{"compound": "SrLa2SnO6", "space_group": "R3", "system": "biaxially strained by -1% in the (0001) plane", "method": "PBEsol", "CBM effective mass [m0]": 0.54}
{"compound": "MgHg2S2Se", "space_group": "C2", "method": "AK13", "CBM effective mass [m0]": 0.50}
{"compound": "YAgSSe", "space_group": "P21", "method": "LAK", "CBM effective mass [m0]": 0.58}
{"compound": "CH8N4O4Te", "space_group": "P-1", "system": "+2% biaxial strain in the (100) plane, other dimensions held", "method": "r²SCAN+D3(BJ)", "CBM effective mass [m0]": 1.01}